First-principles data

InZnTiZr (space group P4mm, tetragonal) was studied in PBEsol+DMFT, where its largest lasting magnetic moment of any d shell in the paramagnetic regime equals 0.486 Bohr magnetons, its largest unscreened (instantaneous) d-shell local moment equals 1.752 Bohr magnetons and its quasiparticle mass renormalization equals 1.294. Hf2RhAu3 (space group P4mm) was studied in PBEsol+DMFT, where its largest lasting magnetic moment of any d shell in the paramagnetic regime equals 0.093 Bohr magnetons, its largest unscreened (instantaneous) d-shell local moment equals 1.189 Bohr magnetons and its quasiparticle mass renormalization equals 1.049. Within PBEsol+DMFT, Ru4ZrMg (space group F-43m, cubic) ((001) plane strained biaxially by +1%) is found to have a largest lasting magnetic moment of any d shell in the paramagnetic regime of 0.193 Bohr magnetons, a largest unscreened (instantaneous) d-shell local moment of 1.553 Bohr magnetons and a quasiparticle mass renormalization of 1.253. Within PBEsol+DMFT, rhombohedral FeBiO3 (-1.5% uniaxial strain parallel to [0001]) is found to have a largest lasting magnetic moment of any d shell in the paramagnetic regime of 4.683 Bohr magnetons and a largest unscreened (instantaneous) d-shell local moment of 4.712 Bohr magnetons.